With r2SCAN+rVV10, against HSE06's band edges, we obtain for interstitial H in ZnBe3Te4 (P3m1) a donor energy level below the bottom of the conduction band of 2.15 eV, an E_A − E_V of 0.31 eV, a distance of the deepest charge transition level from the closer band edge of 0.31 eV and a formation energy of H_i⁺ at the VBM of 1.84 eV.
Calculations on Ni4MnO6 (C2/m, #12) with r2SCAN+U yield a maximum atomic magnetic moment μ_max of 2.78 μB, a volume magnetization μ_0M of 0.00 T and an E(lowest non-FM order) − E(FM) of -51.2 meV per magnetic atom.
Calculations on LiSnN (P63mc) with the RPA on parting layers (on PBEsol's orbitals, with r2SCAN+rVV10's spacing and relaxation) yield an exfoliation energy per unit area at the RPA level of 60.5 meV Å⁻².
Calculations on Li17Zr9N17 (R3m, #160) with r2SCAN yield a volume of 10.0 Å³ per atom.
Calculations on rhombohedral lanthanum ferrite (R-3c, #167) with r2SCAN+U yield a mass per unit volume of 6.63 g/cm³ and a formation energy with respect to competing phases of 6 meV/atom. Measurements on LaFeO3 (orthorhombic, Pnma) find a density of 6.63 g/cm³.
Calculations on ordered Mg0.5Zn0.5Te (P-4m2, #115) with HSE06 yield a HSE06 hole complexity factor of 1.3, a hole mass m_h along the lowest-mass direction with the HSE06 hybrid functional of 0.66 m_e, a maximum effective mass of holes over all directions with the HSE06 hybrid functional of 0.68 m_e, a minimum vertical separation between the two highest valence bands near the VBM (HSE06) of 0.02 eV, an assured valence-band Fermi surface complexity factor N_v*K* from HSE06 of 1.3 and an assured HSE06 hole DOS effective mass of 0.80 m_e.
With HSE06, we obtain for Ge7Si9 (P1) a computed E_g^dir of 1.20 eV and a computed E_g^SOC of 1.01 eV.
With r2SCAN, we obtain for ScSbO3 (P-31c, #163) a mass per unit volume of 4.18 g/cm³, a formation energy with respect to competing phases of 32 meV/atom and a cohesive energy E_c of 5.62 eV per atom.
Calculations on Ba2SrIn2O6 (I4/mmm, #139) (spin-restricted) with HSE06 yield a computed bandgap of 2.25 eV.
Calculations on TaNiPd4Au4(010) surface (Cmmm, #65) (sites: 2) with the study of adsorption in the RPA (on RPBE's orbitals and structures) yield an E_top − E_other for CO (RPA, most favorable other site) of -0.27 eV.
With r2SCAN+rVV10, we obtain for Ag8Cd3MnSn4Te12S4 (Pm) a volume of 30.5 Å³ per atom.
Calculations on NaLa4Pd15 (R3m, #160) with r2SCAN yield a magnetic moment of 0.00 Bohr magnetons per atom.
Calculations on kutnohorite CaMn(CO3)2 with r2SCAN+U yield a B_0 of 96 GPa.
With r2SCAN, we obtain for Y2ScTiGe2 (Cm) a heat of formation of -0.83 eV per atom.
With r2SCAN+rVV10, we obtain for MgGa2SiAs4 (I-42m) a B_0 of 71 GPa.
Calculations on MoGaGe(111) surface (Fdd2, #43) with r2SCAN yield a r2SCAN energy change on adsorption of CO without dissociation of -1.60 eV.